| formula | space group | theory | remark | enthalpy of mixing ΔH_mix from the F-43m end members Mg4SnSiO8 and Cd4SnSiO8 [meV atom⁻¹] |
|---|---|---|---|---|
| Mg3CdSnSiO8 | R3m | r2SCAN | - | 36.58 |
| Mg2Cd2SnSiO8 | Imm2 | PBE | doubtful: it includes the strain energy of another functional's geometry | 39.42 |